Within PBE, Ta2LiNaO6 (R3) is found to have a hole mass (harmonic mean over directions) of 2.496 m_e.